{"formula": "monoclinic ZnP2S6", "sg": "C2/c", "case": "Co replacing Zn (Co(Zn))", "xc": "r²SCAN with HSE06 band edges", "remark": "further charges may be stable", "no. of unpaired e⁻ (charge +1)": 4, "no. of unpaired e⁻ (charge 0)": 3, "no. of unpaired e⁻ (charge -1)": 2, "no. of unpaired e⁻ (charge -3)": 0.00}